Calculated properties

| formula | theory | remark | result |
|---|---|---|---|
| a-Al<sub>0.5</sub>La<sub>0.5</sub>O<sub>0.91</sub>N<sub>0.39</sub>/GaN | r2SCAN with hybrid band edges | a learned potential made the glass; this method failed a lab check: barrier for electrons | electron barrier 1.50 eV |
| Fm-3m Pt(110) on I4/mmm Pr2O2Te(103) | r2SCAN+rVV10 with HSE06 band edges | this method failed a lab check: a barrier's change between two metals on one substrate; 4f levels left out | electron barrier 1.48 eV; hole barrier 0.772 eV |